Computed values

crystal  case  method  remark  initial-state ΔBE(Ga 1s) vs. the Ga mean in the defect-free film [eV]  Ga 1s binding energy shift in the initial-state approximation, relative to the same atom without the defect [eV]
amorphous Ga-Zn-O with Ga:Zn = 5:1  Ga atom (bonded to 4 O; 3.26 Å from the defect) at interstitial H (charge +1; as a hydroxyl; nearest metals Ga at 2.3 Å, Ga at 2.3 Å, Ga at 2.5 Å, Ga at 3.3 Å and Ga at 3.3 Å)  DFT-r2SCAN  not checked against measurements; a learned potential made the glass; without the cell's charged background, about 0.2 eV higher per unit of positive charge; with the core hole its sign may differ  -0.12  0.12